Calculated properties

Formula  Space group  Case  Theory  Remark  Result
Y2Hf7N10  No. 12  -  r²SCAN  -  magnetic moment 0.00 μB per atom
B3As2P  No. 36  -  the RPA on formation and cohesion (on r2SCAN's orbitals)  -  RPA formation energy -0.26 eV per atom; RPA cohesive energy 4.55 eV per atom
NiMo2O7  P-1  (001) surface  r2SCAN+U+rVV10  -  ionisation potential from a semi-local functional 8.51 eV; semi-local DFT electron affinity (EA) 5.84 eV
hafnium lead carbide MAX phase  -  -  r²SCAN  -  magnetic moment 0.00 μB per atom
CaSn  No. 63  (010) surface  r²SCAN  on (010), nearest to Ca  dissociative chemisorption energy of NH3 with fragments on neighbouring sites at the r²SCAN level -0.67 eV
Rh2AlPb  P4/mmm  (001) surface  r²SCAN  -  E_surf 0.21 J m⁻²
GeSb2Br2  P-3m1  interstitial H  r2SCAN+rVV10, against HSE06's band edges  -  donor CTL below the CB minimum 0.97 eV; acceptor ionisation energy (E_A − E_V) 0.01 eV; trap depth of the deepest defect level, relative to the nearest band edge 0.01 eV; ΔE_form(H_i, q = +1) at the VBM 1.08 eV
Cs2Li2CuGaS4  Ibam  -  HSE  -  theoretical min. direct gap 3.60 eV; theoretical E_g^SOC 3.56 eV